Calculated properties

With DFT (r2SCAN), we obtain for the (100) surface of epsilon-Cu3Sb (Pmmn) (4.3 Å film) a D(E) averaged from about 0.2 eV below to about 0.2 eV above EF of 0.237 states/eV per atom.

With DFT-PBEsol, we obtain for F substituting for O in α-cristobalite GeO2 (P41212) (1 in 16) a total spin moment per cell of 1 μB and a highest spin moment of any atom of 0.131 μB.